DFT results

* the reaction HCOOH* → HCO* + OH* on Pt(111): rev-vdW-DF2 d_TS(C-O), breaking bond 2.08 Å, TS imaginary mode frequency with a frozen slab (absolute value) 192 cm-1, Bader charge on the adsorbate in the transition state (net) -0.40 e, ΔE_ZPE‡ for the forward reaction -0.04 eV
* dissociation of adsorbed HCO into adsorbed CH and O on the C-covered, Si-terminated Mo₃Si(110) surface (11.1 C nm⁻²), periodic surface cell of 1.35 square nanometres: rev-vdW-DF2 (remark: the layer has a lower arrangement that the search missed; the surface itself rearranges; counts from the reactant's rearranged layer; may include a further rebuilding of the surface) d_TS(C-O), breaking bond 2.19 Å, TS imaginary mode frequency with a frozen slab (absolute value) 235 cm-1, Bader charge on the adsorbate in the transition state (net) -2.11 e, ΔE_ZPE‡ for the forward reaction -0.06 eV
* step HCHO* → CH₂* + O* on hfac-precovered Rh(111) (1.3 hfac/nm²), 1.57 nm² cell, hfac: hexafluoroacetylacetonate: rev-vdW-DF2 d_TS(C-O), breaking bond 2.08 Å, TS imaginary mode frequency with a frozen slab (absolute value) 413 cm-1, Bader charge on the adsorbate in the transition state (net) -0.61 e, ΔE_ZPE‡ for the forward reaction -0.08 eV